First-principles data

Crystal, Space group, System, Method, Remark, Result
VTe2, -, "two-dimensional crystal, bilayer, one layer rotated by 180°, Te directly above Te", DFT (LDA), -, total magnetic moment per atom 0.2 μB/atom
Ta2PSbS2, Cm, -, MS2, "doubtful: the average over energy may be far from the value at the Fermi level itself, and can even change the other way", N(E) within ~0.4 eV of E_F 0.349 states/eV per atom
MoSeTe, -, "sheet, two layers, parallel, Te over a hollow", DFT-HSE06, -, theoretical band gap 1.2 eV
TiSe2, -, "two-dimensional crystal, bilayer, one layer rotated by 180°, Se directly above Se", optB88-vdW, -, theoretical band gap 0.0 eV